Computed values

CsHgBr3 (space group Pm-3m), r2SCAN structure / LAK (remark: without dispersion, so weakly bound layers or chains may lie too far apart; its Fermi surface is small, so slight doping could change this greatly) / ballistic conductance per unit area across the (001) plane: 0.0296 ×10¹⁵ S/m² / ballistic conductance per unit area across the (110) plane: 0.0331 ×10¹⁵ S/m² / ballistic conductance per unit area across the (111) plane: 0.0335 ×10¹⁵ S/m²
LaRhGe₃ (space group I4mm), r2SCAN lattice parameters and atomic positions / HSE06 / ballistic conductance per unit area across the (001) plane: 0.379 ×10¹⁵ S/m² / ballistic conductance per unit area across the (100) plane: 0.366 ×10¹⁵ S/m² / ballistic conductance per unit area across the (110) plane: 0.363 ×10¹⁵ S/m² / ballistic conductance per unit area across the (101) plane: 0.378 ×10¹⁵ S/m² / ballistic conductance per unit area across the (111) plane: 0.370 ×10¹⁵ S/m²
Zr₂Sb (space group I4/mmm), r2SCAN lattice parameters and atomic positions / PBEsol / ballistic conductance per unit area across the (001) plane: 0.330 ×10¹⁵ S/m² / ballistic conductance per unit area across the (100) plane: 0.549 ×10¹⁵ S/m² / ballistic conductance per unit area across the (110) plane: 0.504 ×10¹⁵ S/m² / ballistic conductance per unit area across the (101) plane: 0.541 ×10¹⁵ S/m² / ballistic conductance per unit area across the (111) plane: 0.502 ×10¹⁵ S/m²
θ-dinickel silicide (space group P6₃/mmc), r2SCAN lattice parameters and atomic positions / r2SCAN (remark: the lattice has imaginary phonons at 295 K in one or more functionals) / ballistic conductance per unit area across the (0001) plane: 0.855 ×10¹⁵ S/m² / ballistic conductance per unit area across the (10-10) plane: 0.977 ×10¹⁵ S/m² / ballistic conductance per unit area across the (11-20) plane: 0.961 ×10¹⁵ S/m² / ballistic conductance per unit area across the (10-11) plane: 0.931 ×10¹⁵ S/m²
IrSn₂ (space group Fm-3m), r2SCAN lattice parameters and atomic positions / r2SCAN + spin-orbit coupling / ballistic conductance per unit area across the (001) plane: 0.554 ×10¹⁵ S/m² / ballistic conductance per unit area across the (110) plane: 0.584 ×10¹⁵ S/m² / ballistic conductance per unit area across the (111) plane: 0.609 ×10¹⁵ S/m²
CaRh₂Ge₂ (space group I4/mmm) / RPBE (remark: not checked against measurements) / ballistic conductance per unit area across the (001) plane: 0.467 ×10¹⁵ S/m² / ballistic conductance per unit area across the (100) plane: 0.365 ×10¹⁵ S/m² / ballistic conductance per unit area across the (110) plane: 0.368 ×10¹⁵ S/m² / ballistic conductance per unit area across the (101) plane: 0.388 ×10¹⁵ S/m² / ballistic conductance per unit area across the (111) plane: 0.375 ×10¹⁵ S/m² / orientation-averaged ballistic conductance per unit area: 0.403 ×10¹⁵ S/m²
D0a TaNi₃, relaxed using the r2SCAN functional, a the shortest axis and b the longest / PBEsol / ballistic conductance per unit area across the (111) plane: 0.553 ×10¹⁵ S/m²
CaPtCd (space group Pnma), r²SCAN meta-GGA geometry, axes labelled c, a, b from longest to shortest / r2SCAN / ballistic conductance per unit area across the (111) plane: 0.438 ×10¹⁵ S/m²
nickeline (nickel arsenide) (space group P6₃/mmc), r2SCAN lattice parameters and atomic positions / r2SCAN (remark: the lattice has imaginary phonons at 295 K in one or more functionals) / ballistic conductance per unit area across the (0001) plane: 0.994 ×10¹⁵ S/m² / ballistic conductance per unit area across the (10-10) plane: 0.856 ×10¹⁵ S/m² / ballistic conductance per unit area across the (11-20) plane: 0.882 ×10¹⁵ S/m² / ballistic conductance per unit area across the (10-11) plane: 0.876 ×10¹⁵ S/m²
BaPdSb₂ (space group Cmcm), relaxed using the r2SCAN functional, a the shortest axis and b the longest / r2SCAN + spin-orbit coupling (remark: without dispersion, so weakly bound layers or chains may lie too far apart) / ballistic conductance per unit area across the (001) plane: 0.309 ×10¹⁵ S/m² / ballistic conductance per unit area across the (100) plane: 0.257 ×10¹⁵ S/m² / ballistic conductance per unit area across the (010) plane: 0.132 ×10¹⁵ S/m² / ballistic conductance per unit area across the (110) plane: 0.251 ×10¹⁵ S/m² / ballistic conductance per unit area across the (101) plane: 0.298 ×10¹⁵ S/m² / ballistic conductance per unit area across the (011) plane: 0.303 ×10¹⁵ S/m²
WPt₂ (space group Immm), r2SCAN-relaxed structure, a < b < c / LAK / ballistic conductance per unit area across the (001) plane: 0.487 ×10¹⁵ S/m² / ballistic conductance per unit area across the (100) plane: 1.19 ×10¹⁵ S/m² / ballistic conductance per unit area across the (010) plane: 0.729 ×10¹⁵ S/m² / ballistic conductance per unit area across the (110) plane: 1.04 ×10¹⁵ S/m² / ballistic conductance per unit area across the (101) plane: 1.14 ×10¹⁵ S/m² / ballistic conductance per unit area across the (011) plane: 0.689 ×10¹⁵ S/m²
CsCl-type IrGa, r2SCAN lattice parameters and atomic positions / PBEsol / ballistic conductance per unit area across the (001) plane: 0.445 ×10¹⁵ S/m² / ballistic conductance per unit area across the (110) plane: 0.419 ×10¹⁵ S/m² / ballistic conductance per unit area across the (111) plane: 0.422 ×10¹⁵ S/m²
HfNiGa (space group P-62m), r2SCAN lattice parameters and atomic positions / r2SCAN + spin-orbit coupling / ballistic conductance per unit area across the (0001) plane: 0.581 ×10¹⁵ S/m² / ballistic conductance per unit area across the (10-10) plane: 0.0736 ×10¹⁵ S/m² / ballistic conductance per unit area across the (11-20) plane: 0.0735 ×10¹⁵ S/m² / ballistic conductance per unit area across the (10-11) plane: 0.505 ×10¹⁵ S/m²
Ru9Zn7Sb8 (space group Fm-3m), r2SCAN structure / r2SCAN + spin-orbit coupling / ballistic conductance per unit area across the (001) plane: 0.190 ×10¹⁵ S/m² / ballistic conductance per unit area across the (110) plane: 0.186 ×10¹⁵ S/m² / ballistic conductance per unit area across the (111) plane: 0.191 ×10¹⁵ S/m²
Cu3Au-type ZrIr₃, r2SCAN lattice parameters and atomic positions / LAK / ballistic conductance per unit area across the (001) plane: 0.871 ×10¹⁵ S/m² / ballistic conductance per unit area across the (110) plane: 0.844 ×10¹⁵ S/m² / ballistic conductance per unit area across the (111) plane: 0.855 ×10¹⁵ S/m²
YZnGe (space group P6₃/mmc), r2SCAN lattice parameters and atomic positions / r2SCAN + spin-orbit coupling / ballistic conductance per unit area across the (0001) plane: 0.131 ×10¹⁵ S/m² / ballistic conductance per unit area across the (10-10) plane: 0.205 ×10¹⁵ S/m² / ballistic conductance per unit area across the (11-20) plane: 0.203 ×10¹⁵ S/m² / ballistic conductance per unit area across the (10-11) plane: 0.204 ×10¹⁵ S/m²
SrNiIn₄ (space group Cmcm), relaxed using the r2SCAN functional, a the shortest axis and b the longest / r2SCAN / ballistic conductance per unit area across the (001) plane: 0.436 ×10¹⁵ S/m² / ballistic conductance per unit area across the (100) plane: 0.552 ×10¹⁵ S/m² / ballistic conductance per unit area across the (010) plane: 0.362 ×10¹⁵ S/m² / ballistic conductance per unit area across the (110) plane: 0.545 ×10¹⁵ S/m² / ballistic conductance per unit area across the (101) plane: 0.526 ×10¹⁵ S/m² / ballistic conductance per unit area across the (011) plane: 0.439 ×10¹⁵ S/m²
LiPtAl₂ (space group Fm-3m), r2SCAN lattice parameters and atomic positions / r2SCAN + spin-orbit coupling / ballistic conductance per unit area across the (001) plane: 0.611 ×10¹⁵ S/m² / ballistic conductance per unit area across the (110) plane: 0.636 ×10¹⁵ S/m² / ballistic conductance per unit area across the (111) plane: 0.670 ×10¹⁵ S/m²
hafnium silicon telluride (space group P4/nmm), r2SCAN lattice parameters and atomic positions / PBEsol (remark: without dispersion, so weakly bound layers or chains may lie too far apart) / ballistic conductance per unit area across the (001) plane: 0.0680 ×10¹⁵ S/m² / ballistic conductance per unit area across the (100) plane: 0.334 ×10¹⁵ S/m² / ballistic conductance per unit area across the (110) plane: 0.318 ×10¹⁵ S/m² / ballistic conductance per unit area across the (101) plane: 0.317 ×10¹⁵ S/m² / ballistic conductance per unit area across the (111) plane: 0.309 ×10¹⁵ S/m²
AlB2-type HfB2 (space group P6/mmm), r2SCAN structure / LAK / ballistic conductance per unit area across the (0001) plane: 0.333 ×10¹⁵ S/m² / ballistic conductance per unit area across the (10-10) plane: 0.356 ×10¹⁵ S/m² / ballistic conductance per unit area across the (11-20) plane: 0.358 ×10¹⁵ S/m² / ballistic conductance per unit area across the (10-11) plane: 0.356 ×10¹⁵ S/m²
Ca₂Au₂Pb (space group P4/mbm), r2SCAN lattice parameters and atomic positions / r2SCAN / ballistic conductance per unit area across the (001) plane: 0.487 ×10¹⁵ S/m² / ballistic conductance per unit area across the (100) plane: 0.379 ×10¹⁵ S/m² / ballistic conductance per unit area across the (110) plane: 0.373 ×10¹⁵ S/m² / ballistic conductance per unit area across the (101) plane: 0.518 ×10¹⁵ S/m² / ballistic conductance per unit area across the (111) plane: 0.522 ×10¹⁵ S/m²
Ni₃Sb (space group Pmmn), cell chosen so that a < b / HSE06 (remark: not checked against measurements; this method has a lower state, which isn't used) / ballistic conductance per unit area across the (001) plane: 0.885 ×10¹⁵ S/m² / ballistic conductance per unit area across the (100) plane: 0.984 ×10¹⁵ S/m² / ballistic conductance per unit area across the (010) plane: 0.755 ×10¹⁵ S/m² / ballistic conductance per unit area across the (110) plane: 0.937 ×10¹⁵ S/m² / ballistic conductance per unit area across the (101) plane: 0.980 ×10¹⁵ S/m² / ballistic conductance per unit area across the (011) plane: 0.810 ×10¹⁵ S/m²
Heusler Pd₂HfAl (space group Fm-3m), r2SCAN lattice parameters and atomic positions / r2SCAN (remark: the lattice has imaginary phonons at 295 K in one or more functionals) / ballistic conductance per unit area across the (001) plane: 0.595 ×10¹⁵ S/m² / ballistic conductance per unit area across the (110) plane: 0.674 ×10¹⁵ S/m² / ballistic conductance per unit area across the (111) plane: 0.726 ×10¹⁵ S/m²
La₃TlC (space group Pm-3m), r2SCAN lattice parameters and atomic positions / r2SCAN + spin-orbit coupling / ballistic conductance per unit area across the (001) plane: 0.204 ×10¹⁵ S/m² / ballistic conductance per unit area across the (110) plane: 0.206 ×10¹⁵ S/m² / ballistic conductance per unit area across the (111) plane: 0.209 ×10¹⁵ S/m²